Simulation summary

- otherwise H-covered Si(110), reaction SiH2Cl2(g) → SiHCl2* + H* (dissociative adsorption) at two bonded surface atoms (bare Si and bare Si), 1.25 nm² cell: r²SCAN+rVV10 (remark: not checked against measurements) E_ads before reaction (negative = bound) -0.40 eV, ΔE_rxn from the separated reactants to the product -2.45 eV
- α-cristobalite SiO₂(101) with 4.9 Q3 silanols per nm², etch step (*O)2Si(OH)2 + H3PO4(g) → (*O)Si(OH)2(OPO(OH)2) + *OH (H3PO4 breaking the Si-O back bond; once the site has reacted with 1 H2O), 1.63 nm² supercell: ωB97M-V//r²SCAN+rVV10 (remark: not checked against measurements) E_ads before reaction (negative = bound) -1.44 eV, ΔE from the separated reactants to the product -0.75 eV, reaction energy relative to the separated reactants, at the most favorable site found -1.14 eV